Calculated properties

- LiZrCoGe in F4̄3m: r²SCAN E_above_hull 30 meV atom⁻¹, atomisation energy per atom 4.47 eV atom⁻¹, crystal density 7.03 g cm⁻³
- CsHI₄ in P1̄: r²SCAN+rVV10 number of electrons in occupied 5p states per Cs atom 6.0, mean energy of the filled cesium 5p states measured from the valence band edge -7.57 eV, number of electrons in occupied 1s states per H atom 0.7, mean energy of the filled hydrogen 1s states measured from the valence band edge -4.67 eV, number of electrons in occupied 5p states per I atom 5.2, mean energy of the filled iodine 5p states measured from the valence band edge -1.52 eV
- C₂S₂Cl₄ in P2₁/c: r²SCAN+rVV10 m_h at 24° to [100] 17 mₑ, hole mass 4° off [101] 22 mₑ, effective hole mass parallel to b 25 mₑ
- Rh₆ZnAs₄ in P6̄m2: r²SCAN imaginary part of the dielectric constant due to interband transitions at 0.5 eV 62, imaginary part of the dielectric constant due to interband transitions at 0.75 eV 34, imaginary part of the dielectric constant due to interband transitions at 1 eV 30, imaginary part of the dielectric constant due to interband transitions at 1.25 eV 25, imaginary part of the dielectric constant due to interband transitions at 1.5 eV 25, imaginary part of the dielectric constant due to interband transitions at 2 eV 20